| compound | symmetry | system | theory | remark | calculated electronic band gap [eV] |
|---|---|---|---|---|---|
| CsClF2 | C2/m | - | HSE06 | - | 5.67 |
| (110) ordered Zr0.8Ti0.2Zn surface | P4/mmm | film thickness 9.2 Å | HISS | - | 0.00 |
| (010) MgPdF4 surface | Cmmm | film thickness 6.7 Å | HSE06 | doubtful | 1.12 |
| FePd8CuNi | Cm | - | HSE06 | - | 0.00 |
| (100) TiW2NbO8 surface | Cmmm | film thickness 10.1 Å | HSE06 | - | 0.00 |
| half-Heusler ThRhSb | - | - | r2SCAN | - | 0.91 |
| V8Sn | I4/mmm | - | PBEsol | - | 0.00 |
| (100) MgAuZn2 surface | I4/mmm | film thickness 6.0 Å | HSE06 | - | 0.00 |
| RhTeBr | P3m1 | ultrathin sheet, 3-layer stack | r2SCAN+D3(BJ) | doubtful: the gap is so narrow that the bands may be crossed or inverted | 0.07 |
| (101) TiNb2B2 surface | P4/mbm | film thickness 11.5 Å | PBEsol | - | 0.00 |
| (10-11) In6Al7 surface | R-3m | film thickness 14.3 Å | HSE06 | - | 0.00 |
| (010) Ag2PdO2 surface | Immm | film thickness 6.7 Å | r2SCAN | - | 0.00 |